r2SCAN run on Rb1 S2 Sc1 (No. 166) finished: B0 = 52 GPa
r2SCAN+rVV10 run on Tl2PS3 (P-1), no spin finished: B0 = 21 GPa
r2SCAN run on Cu3 Ga1 (No. 221) finished: B0 = 150 GPa
r2SCAN run on Co2 V1 Zn1 (No. 225) finished: B0 = 187 GPa
r2SCAN+U run on Al3 Cr1 O6 (No. 167) finished: B0 = 251 GPa
r2SCAN run on N2 Ta1 Ti1 (No. 141) finished: B0 = 326 GPa
r2SCAN+rVV10 run on Ba1 Mn2 P2 (No. 139) finished: B0 = 57 GPa
r2SCAN run on B3 Mn1 Tc2 (No. 63) finished: B0 = 290 GPa